| Formula | Symmetry | System | Theory | Remark | Result |
|---|---|---|---|---|---|
| alpha-Al₂O₃ | - | substitutional silver on the aluminum site (Ag_{Al}), in the q = -2 charge state | r²SCAN | such values missed their lab check, which had only other elements | initial-state Al 2p binding-energy shift from the perfect crystal (mean over 3 atoms 2.9 Å from the defect's centre) -0.92 eV; initial-state Al 2p binding-energy shift from the perfect crystal (one atom 3.0 Å from the defect's centre, the lower in value of 2 sorts there) -1.20 eV; initial-state Al 2p binding-energy shift from the perfect crystal (mean over 2 atoms 3.0 Å from the defect's centre, the higher in value of 2 sorts there) -0.81 eV |
| wurtzite AlN | P6₃mc | oxygen-oxygen pair (O_{N}–O_{N}), in the q = -2 charge state | r²SCAN | such values missed their lab check, which had only other elements | initial-state Al 2p binding-energy shift from the perfect crystal (one atom 3.4 Å from the defect's centre) -1.34 eV; initial-state Al 2p binding-energy shift from the perfect crystal (one atom 4.4 Å from the defect's centre) -1.12 eV |